Calculated properties

Compound  Theory  Remark  Thermochemical threshold at 0 K [eV]
formation of the RhF⁺/O⁻ ion pair in electron collisions with free RhOF molecules  B2GP-PLYP-D3(BJ)//ωB97X-D3(BJ)  not checked against measurements  12.12